Computed values

PET-OMAD-S (machine-learned potential) predicts that Al2NbTi2 (space group Amm2) (remark: without LO-TO splitting) has a top optical phonon of 293 cm-1.
SevenNet-l3i5 (machine-learned potential) predicts that Sc2Mg3 (space group R-3m) has a bulk modulus of 42 GPa.
HSE12s predicts that Ga2Ag2Y (space group I4/mmm) has a calculated band gap of 0.00 eV.
r2SCAN gives PtIrCaSi2 (space group I-4m2) an energy of formation of -0.97 eV/atom.
GLLB-SC predicts that InAl3Sb4 (space group I-42m) (+1% biaxial strain in the (100) plane) has a calculated band gap of 1.54 eV.
PBEsol gives Hf2GaC (space group R-3m) a density of states within about 0.2 eV of the Fermi level of 0.279 states/eV per atom, a mean Fermi velocity of 6.294 10⁵ m/s, a shear modulus (Hill average) of 100.2 GPa, a Young's modulus (Hill average) of 245.0 GPa, an elastic constant C11 of 315.0 GPa and an elastic constant C12 of 70.32 GPa.
r2SCAN gives BaSrMg2 (space group P4/mmm) a calculated band gap of 0.00 eV.
PBEsol gives PdFeZr2 (space group P4/mmm) a calculated band gap of 0.00 eV.
HSE06 gives GaNiPtHf (space group P-6m2) a density of states within about 0.2 eV of the Fermi level of 0.348 states/eV per atom.
SOGGA gives ZnMg3CdS2Te3 (space group Cm) a calculated band gap of 1.14 eV.
N12 gives V2H (space group C2/m) a density of states within about 0.2 eV of the Fermi level of 0.746 states/eV per atom and a mean Fermi velocity of 3.312 10⁵ m/s.
HSE06 gives WZrGeSi3 (space group P4mm) a calculated band gap of 0.00 eV.
r2SCAN+D3(BJ) predicts that t-Se ((0001) plane strained biaxially by +4.5%) (remark: doubtful: two programs disagree under rev-vdW-DF2) has a lattice constant a of 4.511 Å. In the lab, unstrained Se (trigonal A8, P3121) shows a = 4.364, c = 4.959 Å (298 K).
PBEsol predicts that zinc-blende AlAs (space group F-43m) has a calculated band gap of 1.34 eV. Experiment gives AlAs (F-43m) a band gap of 2.16 eV (approximate).
PET-OMAD-S (machine-learned potential) predicts that rock-salt SnSe (space group Fm-3m) has a shear modulus (Hill average) of 22.42 GPa, a Young's modulus (Hill average) of 59.40 GPa, an elastic constant C11 of 136.3 GPa, an elastic constant C12 of 16.61 GPa, an elastic constant C44 of 9.94 GPa and a Poisson's ratio (Hill average) of 0.325. Experimentally, SnSe (α, Pnma) has a shear modulus of 16 GPa, a Young's modulus of 39 GPa and a Poisson's ratio of 0.22.
N12 gives CaTiIrIn (space group F-43m) a calculated smallest direct gap of 1.135 eV.
HSEsol predicts that Sn3VSe8 (space group P2/m) has a largest spin moment on one atom of 1.883 μB.
PBEsol predicts that GaY2Lu3N6 (space group P-6m2) has a volume of 15.2 Å³/atom.
HSE06 predicts that TiAu5 (space group Cmmm) has a lowest optical phonon at the zone centre (negative if imaginary) of 53.85 cm⁻¹.
SevenNet-l3i5 (machine-learned potential) gives AgTa3 (space group Pm-3n) a lowest optical phonon at the zone centre (negative if imaginary) of 24.01 cm⁻¹.
r2SCAN gives Cu2GaAlS4 (space group I-4) an energy of formation of -0.86 eV/atom.
PET-OMAD-S (machine-learned potential) predicts that AuRu2Ti3 (space group P4/mmm) has a bulk modulus of 178 GPa.
LDA gives VLiBeO4 (space group I-4) a bulk modulus of 65 GPa.
PET-OMAD-S (machine-learned potential) predicts that CuPt-type In0.5Ga0.5As has an energy relative to the P3m1 structure of -2.76 meV/atom.